Calculated properties

Zr3SiSe (Cmcm), under biaxial strain of +2.4% in the (001) plane by HISS => calculated electronic band gap 0.00 eV
CsRbAsBr5 (Imm2) by LDA => calculated electronic band gap 2.52 eV
GaBP2 (R3m), +3% uniaxial strain along [1-100] by r2SCAN+D4 => calculated electronic band gap 0.59 eV
Zr3SSeTe4 (P3m1), under biaxial strain of +1% in the (0001) plane by HSE06 => calculated electronic band gap 0.00 eV